compound & space group & theory & bulk modulus B$_{0}$ [GPa] \\
\hline
Al$_{8}$Cu$_{3}$Ni & No. 221 & r²SCAN & 111 \\
MgNiIr5CdB2 & Cmmm & r2SCAN+U & 225 \\
TaIO$_{5}$ & No. 6 & r²SCAN & 95 \\
Hf7Ti2Ge2N8 & P-6m2 & r²SCAN & 227 \\